Calculated properties

Pt2 S1 Se7 Sn2, freestanding sheet
functional: HSEsol
remark: doubtful
electron affinity: 4.59 eV

Ge3SiC [Cm]
functional: PBE
remark: doubtful: it includes the strain energy of another functional's geometry
energy of mixing from Ge3Si2 and Ge3C2 in the Cm structure: -0.201 meV/atom

tetragonal Ag2 Pb1 Se4 Sn1 [I-4, tetragonal], substitutional silicon impurity at the tin site (SiSn), 1 of 4 replaced
functional: PBEsol
substitution energy: -0.22 eV

(1 1 1) L12-ordered CuAu3 surface, 6.9 Å slab
functional: EAM (force field)
surface energy: 1.26 J/m²

hexagonal Ba6 Li1 N2 Na1 [P-6m2, hexagonal]
functional: PBE+D3(BJ)
density of states within about 0.4 eV of the Fermi level: 0.784 states/eV per atom

perovskite KMgF3, substitutional bismuth impurity at the magnesium site (BiMg), doped with 25% bismuth
functional: PBEsol
net spin moment of the cell: 1 μB

(10-10) trigonal Ga1 In1 O6 Sc2 surface [P-3m1, trigonal], 5.8 Å slab
functional: PBE
remark: doubtful: it includes the strain energy of another functional's geometry
surface energy: 0.88 J/m²

ZnWO4 [P2/c], (001) surface, 9.8 Å film
functional: PBEsol
surface energy: 1.08 J/m²

BiSb5Te9 [P1], neutral Bi-on-Sb antisite (site 4 of 5), 30-atom cell
functional: r2SCAN+D3(BJ)
mean outward shift of the defect site's first shell of neighbours: 0.053 Å
largest shift of a host atom: 0.086 Å

trigonal Ga1 Ge2 Sb1 Te5 [P3m1, trigonal], neutral missing germanium atom (VGe) (site 2 of 2), relative to the pure elements, supercell of 36 atoms
functional: MACE-MPA-0 (machine-learned potential)
remark: doubtful: it includes the strain energy of another functional's geometry
defect formation energy: 0.27 eV

monoclinic As5 Ga2 In3 [Cm, monoclinic], neutral missing indium atom (VIn) (site 1 of 2), relative to the pure elements, supercell of 30 atoms
functional: r2SCAN
defect formation energy: 3.68 eV

orthorhombic Cu2 Fe1 S4 Sn1 [Fmm2, orthorhombic], substitutional bismuth impurity at the tin site (BiSn), 1 of 4 replaced
functional: r2SCAN
remark: doubtful: it includes the strain energy of another functional's geometry
substitution energy: 1.03 eV

cubic Ag1 Al3 [Pm-3m, cubic]
functional: PBE
volume: 16.9 Å³ per atom

akimotoite (MgSiO3) [R-3, rhombohedral]
functional: SevenNet-0 (machine-learned potential)
energy of formation: -2.73 eV per atom
experimental value: formation enthalpy -1486.6 kJ/mol, or -3.0815 eV/atom (ilmenite, 298 K)

fcc Al
functional: MACE-MPA-0 (machine-learned potential)
shear modulus (Hill average): 27.56 GPa
Young's modulus (Hill average): 74.33 GPa
elastic constant C11: 115.0 GPa
elastic constant C12: 65.06 GPa
elastic constant C44: 29.42 GPa
Poisson's ratio (Hill average): 0.348
experimental value: shear modulus 25 GPa (approximate), Young's modulus 70 GPa (thin rod), C11 108 GPa (fcc, single crystal, 298 K), C12 63 GPa (single crystal, 300 K), C44 28 GPa (single crystal, 300 K), Poisson's ratio 0.33 (cast)

(10-10) 4H-ZnS surface, 13.3 Å slab
functional: r2SCAN
electron affinity: 3.77 eV
experimental value: ZnS (zincblende, F-43m): electron affinity 3.9 eV